Simulation summary

DFT (PBEsol) run on Gd₃SbO₃ in #12, point defect Ba_Gd (site 2 of 3), 8.33% Ba (remark: not the ground state) finished: lattice constant a = 13.29 Å, lattice constant b = 3.817 Å, lattice constant c = 11.98 Å, mean distance from the doped site to its 4 nearest neighbours = 2.597 Å, change in volume per atom = 2.930 %
DFT (r2SCAN) run on Y3PdZn2 in P4/mmm finished: lattice constant a = 3.546 Å, lattice constant c = 10.57 Å, density = 6.293 g/cm³, mean distance to the nearest neighbour = 3.048 Å, shortest distance between two atoms = 3.038 Å
DFT (r2SCAN) run on Mg4YPt2 in P42/mnm finished: lattice constant a = 7.934 Å, lattice constant c = 4.457 Å
DFT (r2SCAN) run on ordered Zn₀.₅Cd₀.₅Te in #156, point defect In_Cd (site 2 of 3), 11.1% In finished: lattice constant a = 4.457 Å, lattice constant c = 22.42 Å, mean distance from the doped site to its 4 nearest neighbours = 2.923 Å, change in volume per atom = 0.898 %
DFT (r2SCAN) run on Ta₃W in #123, point defect Ti_W, 1 in 8 finished: lattice constant a = 4.620 Å, lattice constant c = 3.269 Å, mean distance from the doped site to its 8 nearest neighbours = 2.864 Å, change in volume per atom = 0.322 %
DFT (r2SCAN) run on KLaSiSe₄ in #4, point defect Ga_Si, 1 in 4 finished: lattice constant a = 6.964 Å, lattice constant b = 6.806 Å, lattice constant c = 9.136 Å, mean distance from the doped site to its 4 nearest neighbours = 2.394 Å, change in volume per atom = -1.026 %
DFT (r2SCAN) run on D03 Cu₃Al, point defect Co_Al, 1 in 8 finished: lattice constant a = 5.773 Å, mean distance from the doped site to its 8 nearest neighbours = 2.471 Å, change in volume per atom = -0.492 %
DFT (PBEsol) run on Au₆Cu₃Ga₂ in #2 finished: lattice constant a = 4.873 Å, lattice constant b = 6.103 Å, lattice constant c = 6.422 Å, density = 14.92 g/cm³, mean distance to the nearest neighbour = 2.606 Å, shortest distance between two atoms = 2.586 Å
r²SCAN+D3(BJ) run on ZrNbSnS₆ in #156, point defect As_S (site 5 of 6), 1 in 24 finished: lattice constant a = 3.571 Å, lattice constant c = 17.66 Å, mean distance from the doped site to its 3 nearest neighbours = 2.664 Å, change in volume per atom = 0.424 %
hybrid DFT (HSE06) run on CaTiSeO₆ in #149 finished: lattice constant a = 4.984 Å, lattice constant c = 5.022 Å, density = 4.041 g/cm³, mean distance to the nearest neighbour = 1.874 Å, mean distance from Ti to its 6 nearest neighbours = 1.948 Å
DFT (r2SCAN) run on MnAgIn2Se4 in I-42m finished: lattice constant a = 6.237 Å, lattice constant c = 11.69 Å
DFT (r2SCAN) run on HfAuZn4 in Cmmm finished: lattice constant a = 4.303 Å, lattice constant b = 7.456 Å, lattice constant c = 5.898 Å, density = 11.18 g/cm³, mean distance to the nearest neighbour = 2.619 Å, mean distance from Au to its 14 nearest neighbours = 2.899 Å
DFT (r2SCAN) run on La2Pt2Ge3 in P21/m finished: lattice constant a = 4.417 Å, lattice constant b = 7.128 Å, lattice constant c = 9.629 Å
DFT (r2SCAN) run on B11 TiAu, point defect Zr_Au, 12.5% Zr finished: lattice constant a = 3.359 Å, lattice constant c = 6.069 Å, mean distance from the doped site to its 14 nearest neighbours = 3.033 Å, change in volume per atom = 1.702 %
DFT (r2SCAN) run on Nb₄GaC₃ in #194, point defect Hf_Nb (3-fold site), 12.5% Hf finished: lattice constant a = 3.162 Å, lattice constant c = 24.09 Å, mean distance from the doped site to its 3 nearest neighbours = 2.220 Å, change in volume per atom = 1.207 %
DFT (r2SCAN) run on Ca₂MgPd₃As₄ in #115, point defect Au_Pd (4-fold site), 1 in 12 finished: lattice constant a = 4.261 Å, lattice constant c = 10.88 Å, mean distance from the doped site to its 4 nearest neighbours = 2.713 Å, change in volume per atom = 0.682 %
DFT (r2SCAN) run on Zn₃Se₂Te in #44, point defect Sb_Se, 1 in 10 finished: lattice constant a = 4.133 Å, lattice constant b = 12.35 Å, lattice constant c = 5.858 Å, mean distance from the doped site to its 4 nearest neighbours = 2.568 Å, change in volume per atom = 1.389 %
DFT (r2SCAN) run on In₅As₃S₃ in #6 finished: lattice constant a = 4.193 Å, lattice constant b = 12.53 Å, lattice constant c = 5.997 Å
DFT (PBEsol) run on PtAgF4 in Fmmm, Rh substituting for Pt, 1 in 4 finished: lattice constant a = 7.858 Å, lattice constant b = 8.082 Å, lattice constant c = 10.57 Å, mean distance from the doped site to its 4 nearest neighbours = 1.920 Å, change in volume per atom = -0.537 %
DFT (r2SCAN) run on Nb₄NiInC₂ in #187, point defect Pt_Ni, 1 in 4 finished: lattice constant a = 3.144 Å, lattice constant c = 13.75 Å, mean distance from the doped site to its 6 nearest neighbours = 2.728 Å, change in volume per atom = 1.013 %
DFT (r2SCAN) run on SnGe6Si in R3m finished: lattice constant a = 4.077 Å, lattice constant c = 39.96 Å
DFT (r2SCAN) run on YCu₃Ga₂ in #65 finished: lattice constant a = 5.193 Å, lattice constant b = 8.726 Å, lattice constant c = 4.092 Å
DFT (r2SCAN) run on Sc₂Ni₂BiSb in #160, point defect Se_Sb, 14.3% Se finished: lattice constant a = 4.334 Å, lattice constant c = 21.28 Å, mean distance from the doped site to its 4 nearest neighbours = 2.606 Å, change in volume per atom = -0.736 %
DFT (r2SCAN) run on Pd₆NiCu in #123 finished: lattice constant a = 3.839 Å, lattice constant c = 7.648 Å